Al8Nb2TaTi [Cm, #8]
functional: PBEsol
ρ: 5.523 g/cm³
average nearest-neighbor distance ⟨d_NN⟩: 2.701 Å
unit-cell edge length a: 7.816 Å
unit-cell parameter b: 7.891 Å
unit cell dimension c: 6.449 Å
lattice parameter β (conventional cell): 107.6 °

CoNi4Y [Cmmm, #65]
functional: PBEsol
ρ: 8.103 g/cm³
average nearest-neighbor distance ⟨d_NN⟩: 2.446 Å
unit-cell edge length a: 4.869 Å
unit-cell parameter b: 8.249 Å
unit cell dimension c: 3.904 Å
average distance from Ni to its 6 nearest neighbors: 2.401 Å

MgSe2Sn [P4/mmm, #123]
functional: PBE
ρ: 5.046 g/cm³
average nearest-neighbor distance ⟨d_NN⟩: 2.914 Å
average distance from Sn to its 6 nearest neighbors: 2.915 Å
average distance from Mg to its 6 nearest neighbors: 2.915 Å

Sc4InGa2AlN8 [Cm]
functional: PBEsol
ρ: 5.611 g/cm³
average nearest-neighbor distance ⟨d_NN⟩: 2.145 Å
unit-cell edge length a: 20.19 Å
unit-cell parameter b: 3.113 Å
unit cell dimension c: 5.417 Å
lattice parameter β (conventional cell): 95.07 °

N3Ta2W [R32, #155]
functional: PBEsol
ρ: 15.56 g/cm³
average nearest-neighbor distance ⟨d_NN⟩: 2.203 Å
unit-cell edge length a: 5.032 Å
unit cell dimension c: 8.579 Å
average distance from W to its 6 nearest neighbors: 2.205 Å
average distance from Ta to its 6 nearest neighbors: 2.204 Å

CdIn4O8Zn [F-43m, #216]
functional: PBE
ρ: 6.584 g/cm³
average nearest-neighbor distance ⟨d_NN⟩: 2.152 Å
unit-cell edge length a: 9.173 Å
average distance from Cd to its 4 nearest neighbors: 2.189 Å
average distance from Zn to its 4 nearest neighbors: 2.093 Å

CdHg3Te6Zn2 [P1, #1]
functional: PBEsol
ρ: 6.957 g/cm³
average nearest-neighbor distance ⟨d_NN⟩: 2.691 Å
unit-cell edge length a: 7.767 Å
unit-cell parameter b: 7.772 Å
unit cell dimension c: 7.786 Å
average distance from Cd to its 4 nearest neighbors: 2.804 Å

AsCdP [I2_12_12_1, #24]
functional: r²SCAN
ρ: 5.061 g/cm³
average nearest-neighbor distance ⟨d_NN⟩: 2.426 Å
unit-cell edge length a: 4.600 Å
unit-cell parameter b: 7.623 Å
unit cell dimension c: 8.172 Å
average distance from As to its 4 nearest neighbors: 2.534 Å

AgAu2In4Sn3 [Amm2, #38]
functional: PBEsol
ρ: 9.611 g/cm³
average nearest-neighbor distance ⟨d_NN⟩: 3.034 Å
unit-cell edge length a: 4.613 Å
unit-cell parameter b: 4.588 Å
unit cell dimension c: 21.50 Å
average distance from Sn to its 12 nearest neighbors: 3.201 Å

Co3Ge2SSe [R3m, #160]
functional: PBEsol
ρ: 7.510 g/cm³
average nearest-neighbor distance ⟨d_NN⟩: 2.255 Å
unit-cell edge length a: 5.121 Å
unit cell dimension c: 12.65 Å
average distance from Se to its 3 nearest neighbors: 2.245 Å
average distance from S to its 3 nearest neighbors: 2.111 Å

Pd4SSe7 [R3, #146]
functional: PBE
ρ: 6.929 g/cm³
average nearest-neighbor distance ⟨d_NN⟩: 2.456 Å
unit-cell edge length a: 8.821 Å
unit cell dimension c: 10.78 Å
average distance from Se to its 4 nearest neighbors: 2.567 Å
average distance from S to its 4 nearest neighbors: 2.506 Å

FeGeRuZn [I4/mmm, #139]
functional: PBE
ρ: 9.219 g/cm³
average nearest-neighbor distance ⟨d_NN⟩: 2.530 Å
unit-cell edge length a: 4.262 Å
unit cell dimension c: 11.70 Å
average distance from Ru to its 14 nearest neighbors: 2.773 Å
average distance from Fe to its 14 nearest neighbors: 2.744 Å